First-principles data

When a two-dimensional crystal of HfSn2Te3S2Se (biaxial strain ε_∥ = +0.5%) is calculated with PBE, the density of states within about 0.2 eV of the Fermi level is 0.227 states/eV per atom, the energy relative to the unstrained cell is 0.475 meV/atom and the mean in-plane stress, positive in tension is 0.318 N/m.
When NbTiN2 in P-6m2 is calculated with WC, the density of states within about 0.2 eV of the Fermi level is 0.637 states/eV per atom and the mean Fermi velocity is 2.372 10⁵ m/s.
When Ti2SiGe in Pmmm (+3% biaxial strain in the (001) plane, other dimensions held) is calculated with SCAN, the density of states within about 0.2 eV of the Fermi level is 0.544 states/eV per atom.
We ran SCAN on PdPtSi2 in Pmc21 and found that its density of states within about 0.2 eV of the Fermi level is 0.241 states/eV per atom.
We ran PBEsol on WTi2ZrN4 in P2/m and found that its density of states within about 0.2 eV of the Fermi level is 0.418 states/eV per atom.
We ran LDA on HfPtSe2Te2 in P2/m and found that its density of states within about 0.2 eV of the Fermi level is 0.272 states/eV per atom.
When Fe3CoPdAu in Amm2 is calculated with r²SCAN, the density of states within about 0.2 eV of the Fermi level is 0.584 states/eV per atom, the spin polarisation near the Fermi level is -56.22 % and the largest spin moment on one atom is 3.108 μB.
We ran r²SCAN on InGaBi2 in P-4m2 (at the lattice parameters of InGaSb2) (remark: doubtful) and found that its density of states within about 0.2 eV of the Fermi level is 0.037 states/eV per atom.
When a two-dimensional crystal of VPtSe4 is calculated with PBEsol (remark: doubtful), the density of states within about 0.2 eV of the Fermi level is 0.372 states/eV per atom and the spin polarisation near the Fermi level is 63.66 %.
We ran PBEsol on TaGeSi in I4mm and found that its density of states within about 0.2 eV of the Fermi level is 0.275 states/eV per atom and its mean Fermi velocity is 7.651 10⁵ m/s.
We ran r²SCAN on HfTiGe2Si2 in F222 (+2.4% (001) biaxial strain) and found that its density of states within about 0.2 eV of the Fermi level is 0.326 states/eV per atom, its energy relative to the unstrained cell is 13.10 meV/atom and its mean in-plane stress, positive in tension is 5.202 GPa.
When a two-dimensional crystal of HfSnSe2Te2 is calculated with LDA, the density of states within about 0.2 eV of the Fermi level is 0.270 states/eV per atom.
We ran WC on LaNi3Sn2 in P6/mmm and found that its density of states within about 0.2 eV of the Fermi level is 1.029 states/eV per atom.
We ran WC on CaCu5-type LaNi5 in P6/mmm (at 16 GPa) and found that its density of states within about 0.2 eV of the Fermi level is 1.126 states/eV per atom.
We ran RPBE on SnGe in R3m (+2% (0001) biaxial strain) and found that its density of states within about 0.2 eV of the Fermi level is 0.160 states/eV per atom.
We ran PBE on Hf3Ti2N5 in R-3m (uniaxial ε_[11-20] = +1%, ε_⊥ = 0) and found that its density of states within about 0.2 eV of the Fermi level is 0.408 states/eV per atom, its energy relative to the unstrained cell is 1.578 meV/atom and its uniaxial stress, positive in tension is 4.442 GPa.
When MoAs in I4_1md is calculated with revPBE, the density of states within about 0.2 eV of the Fermi level is 0.753 states/eV per atom and the mean Fermi velocity is 3.213 10⁵ m/s.
When LiAg7 in Fm-3m (uniaxial [110] strain of -0.8%) is calculated with RPBE, the density of states within about 0.2 eV of the Fermi level is 0.272 states/eV per atom.
When PbSiCSn in R3m (at the lattice parameters of GeSiCSn) is calculated with PBE+rVV10L, the density of states within about 0.2 eV of the Fermi level is 0.322 states/eV per atom and the mean Fermi velocity is 9.241 10⁵ m/s.
We ran PBE on LiAuB2C2 in P-3m1 (at the lattice parameters of LiAgB2C2) and found that its density of states within about 0.2 eV of the Fermi level is 0.216 states/eV per atom.
When rock-salt VC in Fm-3m (+1.6% biaxial strain in the (001) plane) is calculated with PBEsol, the density of states within about 0.2 eV of the Fermi level is 0.573 states/eV per atom, the mean Fermi velocity is 4.604 10⁵ m/s, the energy relative to the unstrained cell is 9.718 meV/atom and the mean in-plane stress, positive in tension is 11.36 GPa.
When face-centered cubic In is calculated with PBE, the density of states within about 0.2 eV of the Fermi level is 0.485 states/eV per atom, the mean Fermi velocity is 13.66 10⁵ m/s, the shear modulus (Hill average) is 3.06 GPa, the Young's modulus (Hill average) is 8.91 GPa, the elastic constant C11 is 35.63 GPa and the elastic constant C12 is 34.73 GPa. When In (A6, I4/mmm) is measured, the shear modulus is 3.68 GPa and the Young's modulus is 10.6 GPa.
We ran PBE on NiSi in P213 (on the lattice of IrSi) and found that its density of states within about 0.2 eV of the Fermi level is 0.407 states/eV per atom.
When HfPdSi2 in Pmma (on the lattice of HfNiSi2) is calculated with r²SCAN, the density of states within about 0.2 eV of the Fermi level is 0.435 states/eV per atom.